| Compound | Symmetry | System | Functional | Result |
|---|---|---|---|---|
| trigonal ordered BiSeCl0.5I0.5 | P3m1 | Te substituting for I (TeI), 1/4 substitution | r2SCAN+D3(BJ) | cell parameter a 4.150 Å; c 12.90 Å; average distance from the impurity site to the 3 nearest atoms 3.095 Å; relative change in volume per atom -0.574 % |
| tetragonal Ta-Ir-Co-Al compound TaIrCoAl | P4mm | neutral Al monovacancy (VAl), supercell size: 32 atoms | HISS | near-Fermi-level density of states (DOS, window half-width ≈ 0.4 eV) 0.460 states/eV per atom |